Simulation summary

corundum (aluminum(III) oxide), Ca–C defect pair (Ca_Al–C_Al), charge -3, spin 1/2, about C1 symmetry | PBEsol on HSE06 geometries | total spin-up minus spin-down population of the Al atoms 0.05 electrons | total spin-up minus spin-down population of the C atoms 0.69 electrons | total spin-up minus spin-down population of the Ca atoms 0.00 electrons | total spin-up minus spin-down population of the O atoms 0.25 electrons